Calculated properties

1. Ni$_{4}$Mg$_{3}$P$_{4}$ in C2/m, neutral vacant Mg site ($\mathrm{Va_{Mg}}$) (6-fold site), 33-atom cell, from the pure elements: PBEsol defect formation enthalpy ΔH$_{f}$ 1.37 eV
2. (100)-oriented TiZnBaSe$_{4}$ surface in P4/nbm, 8.1 Å film: r2SCAN calculated E$_{g}$ (direct) 2.280 eV
3. Mn$_{2}$MoB$_{4}$ in Immm: r2SCAN unit-cell edge length a 3.005 Å, b 3.084 Å, unit-cell edge length c 12.89 Å
4. Hf$_{3}$Sr$_{3}$HO$_{8}$ in I4, far pair: BEEF-vdW (remark: doubtful: it includes the strain energy of another functional's geometry) E$_{int}$ of the pair (< 0 for attraction) -0.203 eV
5. ZrBrCl in P2$_{1}$/m, two-dimensional structure, 1 layer: LDA valence band maximum below the vacuum level 4.68 eV
6. Cd$_{2}$MgSe$_{3}$ in P$\bar{3}$m1: HSE06 calculated E$_{g}$ (direct) 1.683 eV
7. Al$_{2}$Co$_{9}$V in P4/mmm, neutral Al-on-vanadium antisite ($\mathrm{Al_{V}}$), 48-atom cell, from the pure elements: SevenNet-l3i5 (machine-learned potential) defect formation enthalpy ΔH$_{f}$ -0.12 eV
8. MgHgSe2 in P21/m, Cd substituting for Hg, 1 in 8: MACE-MPA-0 (machine-learned potential) (remark: doubtful) substitutional energy -0.62 eV
9. (10$\bar{1}$0)-oriented Ga$_{3}$FeMg$_{2}$ surface in P6$_{3}$/mmc, 4.5 Å film: PBEsol calculated bandgap energy 0.00 eV
10. MoP$_{2}$ in Cmc2$_{1}$, In substitutional on Mo ($\mathrm{In_{Mo}}$), 1 in 12: r2SCAN+rVV10 density of states N(E) averaged over approximately E$_{F}$ ± 0.4 eV 0.225 states/eV per atom
11. SnSi$_{7}$Ge$_{8}$ in Amm2, neutral vacant Si site ($\mathrm{Va_{Si}}$) (site 4 of 4), 32-atom cell, from the pure elements: LDA (remark: doubtful: it includes the strain energy of another functional's geometry) defect formation enthalpy ΔH$_{f}$ 2.38 eV
12. InTi$_{3}$O in Cmcm: PBEsol density of states N(E) averaged over approximately E$_{F}$ ± 0.4 eV 0.654 states/eV per atom
13. (101)-oriented Co$_{2}$PrB$_{2}$ surface in I4/mmm, 9.9 Å film: PBEsol+SOC largest atomic spin magnetic moment 1.921 μ_B, largest magnitude of the atomic orbital moment μ$_{L}$ 1.257 μ_B
14. Pt$_{2}$BaAs$_{2}$ in I4/mmm, neutral interstitial H atom ($\mathrm{H_{i}}$), 25-atom cell: PBEsol density of states N(E) averaged over approximately E$_{F}$ ± 0.4 eV 0.445 states/eV per atom
15. (111)-oriented fluorite CeO$_{2}$ surface, 15.6 Å film: r2SCAN+SOC E$_{surf}$ 0.86 J/m^2 [experimental value: CeO2 (Fm-3m): mean surface energy = 0.86 J/m² (surface enthalpy, hydrated surface, averaged over facets, calorimetry on nanoparticles)]
16. Ga$_{4}$PtRu$_{2}$ in I4/mmm, Ni substitutional on Pt ($\mathrm{Ni_{Pt}}$), 1 in 4: r2SCAN substitutional energy 0.24 eV
17. GaIn$_{3}$Te$_{3}$Se, two-dimensional structure: vdW-DF-cx (remark: doubtful) valence band maximum below the vacuum level 5.49 eV
18. (100)-oriented CaBa$_{2}$B$_{2}$S$_{6}$ surface in C2/m, 14.9 Å film: PBEsol electron affinity χ 2.39 eV
19. CuMgNaF$_{6}$ in P312: HISS largest atomic spin magnetic moment 1.353 μ_B
20. (100)-oriented Sn$_{2}$Fe$_{4}$U surface in P4$_{2}$/mnm, 3.5 Å film: PBEsol E$_{surf}$ 1.26 J/m^2
21. MnBi2Te4 in P-1, Pb substituting for Bi (6-fold site), 1 in 8: r2SCAN (remark: not the ground state) net magnetic moment of the simulation cell (spin only) 19 μ_B, largest atomic spin magnetic moment 4.520 μ_B
22. Cu$_{2}$ScMg in P4/mmm, Zn substitutional on Cu ($\mathrm{Zn_{Cu}}$), 1 in 16: r2SCAN unit-cell edge length a 3.198 Å, unit-cell edge length c 6.399 Å, average distance from the dopant site to its 8 nearest neighbors 2.809 Å, change in cell volume per atom 0.694 %
23. AlZr$_{2}$Sc in P4/mmm: HSE12 c$_{33}$ 132.9 GPa, c$_{44}$ 65.79 GPa, Poisson's ratio (Hill) 0.277
24. Pt$_{4}$CaP$_{2}$ in P4$_{2}$/mnm, neutral Ca-on-Pt antisite ($\mathrm{Ca_{Pt}}$), 28-atom cell: r2SCAN mean radial displacement of the defect's first coordination shell (positive outward) 0.108 Å, largest displacement of a host atom 0.430 Å
25. La$_{4}$SrTe$_{5}$ in I4/mmm, neutral vacant Te site ($\mathrm{Va_{Te}}$) (next to 5 La and 1 Sr), 30-atom cell, from the pure elements: PBEsol defect formation enthalpy ΔH$_{f}$ 4.20 eV
26. Rb<sub>2</sub>KCu<sub>3</sub>AsP in R3m: HSE06 crystal density 3.955 g/cm^3, mean nearest-neighbour distance 2.747 Å, unit-cell edge length a 6.007 Å, unit-cell edge length c 20.42 Å, mean As–neighbor distance (3 nearest neighbors) 2.355 Å, mean P–neighbor distance (3 nearest neighbors) 2.245 Å
27. (101)-oriented Fe$_{8}$Si surface in I4/mmm, 9.3 Å film: rMS-RPBEl magnetic moment per atom 2.23 μB/atom
28. Zr5Ru in C2/m, (100) surface, 20.5 Å film: LDA (remark: doubtful: it includes the strain energy of another functional's geometry) E$_{surf}$ 1.74 J/m^2
29. (110)-oriented AlZnCoRh surface in F$\bar{4}$3m, 8.2 Å film: HSE06 density of states N(E) averaged over approximately E$_{F}$ ± 0.2 eV 0.317 states/eV per atom, largest atomic spin magnetic moment 1.887 μ_B
30. MgAgF4 in P21/c: HSE06 calculated bandgap energy 0.00 eV
31. (11$\bar{2}$0)-oriented SnAgSc surface in P$\bar{6}$m2, 9.3 Å film: vdW-DF2 density of states N(E) averaged over approximately E$_{F}$ ± 0.2 eV 0.855 states/eV per atom
32. Y$_{2}$Se$_{2}$Te in Immm, P substitutional on Te ($\mathrm{P_{Te}}$), 1 in 7: r2SCAN+D3(BJ)-ATM substitutional energy 1.84 eV